Calculated properties

## nickel diphosphide (NiP2) (Pnnm, #58), Pt replacing Ni (PtNi), 1 of 8 replaced
HISS results
N(E) within ~0.4 eV of E_F: 0.095 states/eV per atom

## Mg2InBi (Pmmn, #59), Hg replacing In (HgIn), 1 of 8 replaced
HSEsol results
N(E) within ~0.4 eV of E_F: 0.393 states/eV per atom

## ordered Sn3SbTe0.5Se1.5 (P-1, #2)
OFR2 results
N(E) within ~0.4 eV of E_F: 0.474 states/eV per atom

## Li2PdSb (F-43m, #216), neutral Pd-on-Li antisite defect (PdLi) (next to 4 Li and 4 Pd), cell size N_atoms = 32
HSE06 results
N(E) within ~0.4 eV of E_F: 0.278 states/eV per atom

## 1T-titanium diselenide, Te replacing Ti (TeTi), 1 of 9 replaced
HSE06+D3(BJ) results
remark: doubtful: the average over energy may be far from the value at the Fermi level itself, and can even change the other way
N(E) within ~0.4 eV of E_F: 0.121 states/eV per atom

## Ca3AlO (Pm-3m, #221)
SCAN results
N(E) within ~0.4 eV of E_F: 0.524 states/eV per atom

## ordered Zr0.375Ti0.625N (R-3m, #166), O replacing N (ON) (site 1 of 4), doped with 4.17% oxygen
r2SCAN+SOC results
N(E) within ~0.4 eV of E_F: 0.385 states/eV per atom

## Ir3Rh (C2/m)
HSE06 results
N(E) within ~0.4 eV of E_F: 0.797 states/eV per atom

## 5H-CaAlSi
HISS results
N(E) within ~0.4 eV of E_F: 0.244 states/eV per atom

## Cu4Al3 (R3m)
r²SCAN results
remark: doubtful
N(E) within ~0.4 eV of E_F: 0.252 states/eV per atom

## Ti2CuAl3 (P6_3/mmc, #194), neutral Al vacancy (VAl), cell size N_atoms = 36
r²SCAN results
N(E) within ~0.4 eV of E_F: 0.541 states/eV per atom
degree of spin polarisation around E_F: -25.57 %
net μ_spin per cell: 12.42 μ_B
maximum site-projected spin moment: 0.960 μ_B

## PdAl2 (Fm-3m, #225), Ca replacing Pd (CaPd), doped with 7.69% calcium
PBEsol results
N(E) within ~0.4 eV of E_F: 0.351 states/eV per atom